Simulation summary

NaAgPbBr<sub>4</sub> (Imma, no. 74)
functional: r2SCAN+rVV10
mean on-site interatomic force constant (IFC) for Na: 33 N/m
mean on-site interatomic force constant (IFC) for Ag: 41 N/m
mean on-site interatomic force constant (IFC) for Pb: 65 N/m
mean on-site interatomic force constant (IFC) for Br: 46 N/m

Mg<sub>6</sub>NiMnO<sub>8</sub> (P4/mmm, no. 123)
functional: r2SCAN+U
mean on-site interatomic force constant (IFC) for Mg: 178 N/m
mean on-site interatomic force constant (IFC) for Ni: 187 N/m
mean on-site interatomic force constant (IFC) for Mn: 194 N/m
mean on-site interatomic force constant (IFC) for O: 184 N/m

inverse perovskite LiBaF<sub>3</sub>
functional: r²SCAN
mean on-site interatomic force constant (IFC) for Li: 67 N/m
mean on-site interatomic force constant (IFC) for Ba: 106 N/m
mean on-site interatomic force constant (IFC) for F: 72 N/m

BaRuO<sub>4</sub> (P2<sub>1</sub>/c, no. 14)
functional: r²SCAN
mean on-site interatomic force constant (IFC) for Ba: 84 N/m
mean on-site interatomic force constant (IFC) for Ru: 691 N/m
mean on-site interatomic force constant (IFC) for O: 212 N/m